[LDA] RuPdSi (F4̄3m): density of electronic states g(E) within roughly 0.2 eV on either side of the Fermi level = 0.670 states/eV per atom, Fermi velocity averaged over the Fermi surface = 5.286 10⁵ m/s, G_H = 70.56 GPa, E_VRH = 191.7 GPa, elastic tensor component C11 = 403.2 GPa, elastic tensor component C12 = 137.1 GPa
[r2SCAN] L11 PtCu (R-3m), +4.5% biaxial strain in the (11-20) plane: density of electronic states g(E) within roughly 0.2 eV on either side of the Fermi level = 0.426 states/eV per atom, Fermi velocity averaged over the Fermi surface = 7.812 10⁵ m/s, energy relative to the unstrained structure = 59.51 meV atom⁻¹, average of the two in-plane principal stresses (tension taken as positive) = 14.51 GPa
[PBEsol] SrNiSn₂Ge (I4mm): density of electronic states g(E) within roughly 0.2 eV on either side of the Fermi level = 0.300 states/eV per atom, G_H = 35.59 GPa, E_VRH = 91.52 GPa, elastic tensor component C11 = 115.1 GPa, elastic tensor component C12 = 46.63 GPa, elastic tensor component C13 = 49.84 GPa
[PBEsol] TaTiSi (Fmmm), on the lattice of HfTiSi: density of electronic states g(E) within roughly 0.2 eV on either side of the Fermi level = 0.720 states/eV per atom, Drude plasma energy ħω_p averaged over directions = 3.420 eV, directionally averaged resistivity–mean free path product = 14.40 10⁻¹⁶ Ω m²
[PBEsol] Ta₂NbC₂Si (I4mm): density of electronic states g(E) within roughly 0.2 eV on either side of the Fermi level = 0.284 states/eV per atom, G_H = 109.4 GPa, E_VRH = 280.3 GPa, elastic tensor component C11 = 414.8 GPa, elastic tensor component C12 = 191.3 GPa, elastic tensor component C13 = 108.0 GPa
[LDA] InBSb₂ (C222): density of electronic states g(E) within roughly 0.2 eV on either side of the Fermi level = 0.484 states/eV per atom, Fermi velocity averaged over the Fermi surface = 7.507 10⁵ m/s
[vdW-DF-cx] Pd₂Ge (I4/mmm): density of electronic states g(E) within roughly 0.2 eV on either side of the Fermi level = 0.292 states/eV per atom, Fermi velocity averaged over the Fermi surface = 9.348 10⁵ m/s, Drude plasma energy ħω_p averaged over directions = 6.608 eV, ab-plane unscreened plasma frequency = 5.429 eV, free-carrier plasma energy in the c direction = 8.489 eV, directionally averaged resistivity–mean free path product = 11.48 10⁻¹⁶ Ω m²
[r2SCAN+D3(BJ)] ordered TiTa₀.₅Nb₀.₅Ru₂ (P4/mmm): density of electronic states g(E) within roughly 0.2 eV on either side of the Fermi level = 0.870 states/eV per atom
[HSE06] Sr2RuGa (R3m), +1.5% biaxial strain in the (0001) plane, other dimensions held: density of electronic states g(E) within roughly 0.2 eV on either side of the Fermi level = 0.630 states/eV per atom, Fermi velocity averaged over the Fermi surface = 4.921 10⁵ m/s, energy relative to the unstrained structure = 5.548 meV atom⁻¹, average of the two in-plane principal stresses (tension taken as positive) = 1.648 GPa
[HSE06] TiMoCo₂ (Cmmm): density of electronic states g(E) within roughly 0.2 eV on either side of the Fermi level = 0.724 states/eV per atom, Fermi velocity averaged over the Fermi surface = 4.707 10⁵ m/s
[PBEsol] NiZnAl (Pmmm): density of electronic states g(E) within roughly 0.2 eV on either side of the Fermi level = 0.373 states/eV per atom, Fermi velocity averaged over the Fermi surface = 7.194 10⁵ m/s, G_H = 61.42 GPa, E_VRH = 157.2 GPa, Poisson's ratio (Voigt–Reuss–Hill average) = 0.279, longitudinal sound speed in the polycrystalline material = 5.926 km s⁻¹
[optPBE-vdW] Y2GaAg (Fm-3m): density of electronic states g(E) within roughly 0.2 eV on either side of the Fermi level = 0.801 states/eV per atom, Fermi velocity averaged over the Fermi surface = 2.382 10⁵ m/s
[HSE06] TaRh₂Cu (Fm3̄m): density of electronic states g(E) within roughly 0.2 eV on either side of the Fermi level = 0.183 states/eV per atom, Fermi velocity averaged over the Fermi surface = 5.661 10⁵ m/s
[LAK] ZrSnSe2Te2 (P3m1): density of electronic states g(E) within roughly 0.2 eV on either side of the Fermi level = 0.098 states/eV per atom
[r2SCAN] VPt2Al (Fm-3m), on the lattice of VNi2Al: density of electronic states g(E) within roughly 0.2 eV on either side of the Fermi level = 0.692 states/eV per atom, Fermi velocity averaged over the Fermi surface = 3.906 10⁵ m/s, degree of spin polarisation around E_F = 32.24 %
[HSE06] CaF2-type FeSi₂, (001) plane strained biaxially by +3.6%, remaining dimensions unchanged: density of electronic states g(E) within roughly 0.2 eV on either side of the Fermi level = 0.694 states/eV per atom, Fermi velocity averaged over the Fermi surface = 5.323 10⁵ m/s, energy relative to the unstrained structure = 38.08 meV atom⁻¹, average of the two in-plane principal stresses (tension taken as positive) = 12.28 GPa
[PBEsol] Nb4W (I4/m), +1.5% biaxial strain in the (001) plane: density of electronic states g(E) within roughly 0.2 eV on either side of the Fermi level = 1.123 states/eV per atom, energy relative to the unstrained structure = 5.332 meV atom⁻¹, average of the two in-plane principal stresses (tension taken as positive) = 3.221 GPa
[r2SCAN+SOC] SrZn₅ (P6/mmm) (remark: doubtful): density of electronic states g(E) within roughly 0.2 eV on either side of the Fermi level = 0.326 states/eV per atom
[PBEsol] TaTiSn2C4 (P3m1): density of electronic states g(E) within roughly 0.2 eV on either side of the Fermi level = 0.213 states/eV per atom
[r2SCAN] MoCuZn₂ (P4/mmm): density of electronic states g(E) within roughly 0.2 eV on either side of the Fermi level = 0.311 states/eV per atom, Fermi velocity averaged over the Fermi surface = 7.588 10⁵ m/s, Drude plasma energy ħω_p averaged over directions = 6.330 eV, ab-plane unscreened plasma frequency = 6.671 eV, free-carrier plasma energy in the c direction = 5.584 eV, directionally averaged resistivity–mean free path product = 10.75 10⁻¹⁶ Ω m²
[PBEsol] Sc3Os3Ge2Si (P-62m): density of electronic states g(E) within roughly 0.2 eV on either side of the Fermi level = 0.232 states/eV per atom, G_H = 114.2 GPa, E_VRH = 284.3 GPa, elastic tensor component C11 = 356.1 GPa, elastic tensor component C12 = 120.2 GPa, elastic tensor component C13 = 127.3 GPa
[r2SCAN-L] ScHf₄N₄ (I4/m): density of electronic states g(E) within roughly 0.2 eV on either side of the Fermi level = 0.347 states/eV per atom
[PBEsol+SOC] In₂YSi₂ (I4/mmm): density of electronic states g(E) within roughly 0.2 eV on either side of the Fermi level = 0.550 states/eV per atom
[LDA (VWN)] InCuSb (F4̄3m) (remark: doubtful): density of electronic states g(E) within roughly 0.2 eV on either side of the Fermi level = 0.456 states/eV per atom, Fermi velocity averaged over the Fermi surface = 9.604 10⁵ m/s
[PBEsol] Mg₄RhAu (P4/mmm): density of electronic states g(E) within roughly 0.2 eV on either side of the Fermi level = 0.261 states/eV per atom, G_H = 39.52 GPa, E_VRH = 99.52 GPa, elastic tensor component C11 = 115.3 GPa, elastic tensor component C12 = 70.74 GPa, elastic tensor component C13 = 54.38 GPa
[HSE06] V₂SiSb₃ (P4̄m2): density of electronic states g(E) within roughly 0.2 eV on either side of the Fermi level = 0.310 states/eV per atom
[HSE06] AlB2-type VB2 (P6/mmm): density of electronic states g(E) within roughly 0.2 eV on either side of the Fermi level = 0.302 states/eV per atom, Fermi velocity averaged over the Fermi surface = 6.214 10⁵ m/s
[r2SCAN] Sr2ZnGa3Al4 (P-4m2): density of electronic states g(E) within roughly 0.2 eV on either side of the Fermi level = 0.176 states/eV per atom
[SCAN] Ga3Al2AsSb4 (R3m), -2.4% uniaxial strain along [0001]: density of electronic states g(E) within roughly 0.2 eV on either side of the Fermi level = 0.045 states/eV per atom
[rSCAN] Zr₂CO (Pmma): density of electronic states g(E) within roughly 0.2 eV on either side of the Fermi level = 0.257 states/eV per atom
[vdW-DF3-opt1] GaInBi2 (R3m): density of electronic states g(E) within roughly 0.2 eV on either side of the Fermi level = 0.144 states/eV per atom
[mBEEF] NaPd3B (P6/mmm): density of electronic states g(E) within roughly 0.2 eV on either side of the Fermi level = 0.210 states/eV per atom